First-principles data

| Compound | Symmetry | Case | Theory | Remark | Result |
|---|---|---|---|---|---|
| Cd5Zn2S7 | R3m | - | LDA | - | average electron effective mass 0.11 m₀ |
| MgNiF4 | Cmmm | - | PBEsol | - | density 4.025 g/cm³; avg. NN distance r_NN 1.989 angstrom; cell parameter a 6.518 angstrom; b 6.567 angstrom; unit-cell parameter c 3.065 angstrom; average of the 6 shortest interatomic distances from the Ni site 1.999 angstrom |
| Al4PAs3 | Pmm2 | +0.75% biaxial strain in the (001) plane | RPBE | - | cell volume per atom 23.5 Å^3/atom |
| Zr3WN4 | P-6m2 | - | PET-OMAD-S (machine-learned potential) | - | bulk modulus K 257 GPa |
| In3GaSe3S | P3m1 | +1% biaxial strain in the (0001) plane, other dimensions held | PBE0@PBE | - | theoretical energy gap 1.54 eV |
| In3GaSe4 | P3m1 | -2% biaxial strain in the (0001) plane | PBE+D3(BJ) | without LO-TO splitting | top zone-centre optical mode 265 1/cm |
| Na2H3CO4F | P21/m | -1% biaxial strain in the (010) plane | PBEsol | - | cell volume per atom 9.7 Å^3/atom |
| NaMnVF6 | P42nm | - | LDA | - | magnetic moment per atom 0.78 μ_B/atom |